First-principles data

Compound  Method  Remark  Result
Σ99 (771)/[11̄0] symmetrical tilt grain boundary in face-centered cubic gold  DFT (PBEsol)  the same calculation in r2SCAN missed its lab check; a lower structure may exist; may depend on the cell's size  E_GB 0.359 J/m^2
ring opening of adsorbed cyclo[CCCH(O)CHCHCH] to CHCHCHCCCHO* on Mo(110)  rev-vdW-DF2  not checked against measurements  reaction energy E_rxn, non-interacting separate adsorbates -0.70 eV